Bi3Zr2Hf (Cmcm, #63), (001) surface plane, sites: 1
functional: RPA, on RPBE's structures
H adsorption energy (RPA): -0.74 eV

ZrHf2As (P42/n, #86)
functional: r2SCAN meta-GGA
density ρ: 10.76 g/cc
decomposition energy ΔE_d (compound minus competing phases): -11 meV atom⁻¹
atomisation energy per atom: 6.09 eV atom⁻¹
total DOS at the Fermi energy: 0.55 per eV per atom